formula	symmetry	case	method	remark	result	measured
InGa<sub>5</sub>P<sub>2</sub>As<sub>4</sub>	Cm	neutral missing arsenic atom (v<sub>As</sub>) (site 4 of 4), 36-atom cell, μ<sub>i</sub> = μ<sub>i</sub>(pure element)	MS2	doubtful: it includes the strain energy of another functional's geometry	formation enthalpy 3.32 eV	-
La<sub>2</sub>MnAuN	P4/mmm	neutral missing nitrogen atom (v<sub>N</sub>), supercell of 30 atoms	PBEsol+DMFT	-	max. long-lived d moment (PM state) 3.844 μB; largest instantaneous d-electron local moment 3.948 μB	-
Rb<sub>2</sub>AgNbS<sub>4</sub>	Fddd	-	PET-OMat-S (machine-learned potential)	-	formation energy from the elements -1.03 eV/atom	-
SrNb<sub>2</sub>V<sub>2</sub>O<sub>11</sub>	Cm	tin at the vanadium position (Sn<sub>V</sub>) (site 1 of 2), substituted fraction x = 1/4	PBEsol	-	calculated energy gap between occupied and unoccupied states 0.000 eV	-
LaLuO3	R-3	(0001) surface, 10.2 Å film	HSE12s	-	calculated bandgap energy 2.82 eV	bulk LaLuO3 (perovskite, Pnma): optical gap 5.6 eV
ordered Cs<sub>0.4</sub>Na<sub>0.2</sub>Li<sub>0.4</sub>Br	C2/m	-	r2SCAN	-	m<sub>e</sub>* 0.37 mₑ	-
clinopyroxene CaFeGe<sub>2</sub>O<sub>6</sub>	-	-	r2SCAN	-	magnetic moment 0.40 μB/atom	-
GaB<sub>2</sub>P<sub>3</sub>	Imm2	(100) face, slab thickness = 5.1 Å	r²SCAN+SOC	-	VBM depth below vacuum 5.78 eV	-
LiUN<sub>2</sub>	I4<sub>1</sub>/amd	(001) face, slab thickness = 8.3 Å	TASK	-	calculated bandgap energy 0.00 eV	-
K<sub>2</sub>NaMnCl<sub>6</sub>	I4/m	cesium at the potassium position (Cs<sub>K</sub>), substituted fraction x = 1/6	GW (G0W0 from r²SCAN)	-	calculated energy gap between occupied and unoccupied states 2.732 eV	-
Ta<sub>3</sub>TiMo<sub>2</sub>Pt<sub>2</sub>	I4mm	-	EAM (force field)	-	cell volume per atom 16.9 Å^3/atom	-
Pb2TeSe	Pmmm	-	rev-vdW-DF2	-	cell volume per atom 31.9 Å^3/atom	-